Computed values

1. zinc-blende Ge₀.₅Si₀.₅: GW (G0W0 from r2SCAN) calculated band-gap energy 1.2 eV; vs lab value: Ge0.5Si0.5 (alloy, amorphous): optical gap 1.43 eV (film, hydrogenated a-Si,Ge:H, about 50 at.% Ge, magnetron sputtered, Tauc plot)
2. CsSnAs (C2/m): HSE06 calculated band-gap energy 0.3 eV
3. InSnSeI (P3m1): HSE06 calculated band-gap energy 0.1 eV
4. MnNbF6 (Fm-3m): GW (G0W0 from r2SCAN) calculated band-gap energy 3.6 eV